With r2SCAN+rVV10+SOC, we obtain for IrRhPt10 (No. 139) (biaxial ε∥ = -1.5%, (001) plane) an electronic DOS in a window of about ±0.4 eV centered on the Fermi energy of 1.327 states/eV per atom.

Calculations on Pd2AgSn (No. 225) with DFT-HSE06 yield a computed E_gap of 0.00 eV.

With DFT-HSE06, we obtain for ordered HgSe0.5Te0.5 (No. 31) a computed E_gap of 0.00 eV.

Calculations on ordered In0.75Ga0.25Te0.25S0.75 (No. 6) (biaxial ε∥ = +1.5%, (001) plane) with DFT-r2SCAN yield a computed E_gap of 1.52 eV.